Computed values

amorphous SiO2 surface bearing 4.1 OH groups per nm², trimethylaluminium adsorbed on a full inhibitor layer of acetic acid (bound by AcOH + OH* → C2H3O2* + H2O; 3.4 per nm²), less one molecule per cell,, 1.45 nm² cell / optB88-vdW//r²SCAN+rVV10 (remark: not checked against measurements; one patch of a glass that a learned potential made; the slab has a lower form) / molecular adsorption energy (negative if bound): -1.13 eV
bare W(110), MoCl5 adsorbed on a full inhibitor layer of benzaldehyde (bound by benzaldehyde → C7H5O* + ½ H2; 2.0 per nm²), 1.48 nm² cell / rev-vdW-DF2//r²SCAN+rVV10 (remark: not checked against measurements) / molecular adsorption energy (negative if bound): -1.79 eV
NH2/NH-terminated amorphous Si3N4 (4.3 NH2/nm², 4.3 NH/nm²), dicarbonyl(cyclopentadienyl)(ethyl)ruthenium adsorbed on a full inhibitor layer of acetylacetone (enol) (bound by Hacac + NH2* → C5H7O2* + NH3; 3.4 per nm²), less one molecule per cell,, 1.16 nm² cell / rev-vdW-DF2//r²SCAN+rVV10 (remark: not checked against measurements; one patch of a glass that a learned potential made; the slab has a lower form) / molecular adsorption energy (negative if bound): -0.78 eV
bare (0001) face of ruthenium, methoxo(methyl)bis(methylcyclopentadienyl)hafnium adsorbed on a full inhibitor layer of acetic acid (bound by AcOH → C2H3O2* + ½ H2; 7.6 per nm²), 1.57 nm² cell / r²SCAN+rVV10 (remark: not checked against measurements) / molecular adsorption energy (negative if bound): -0.61 eV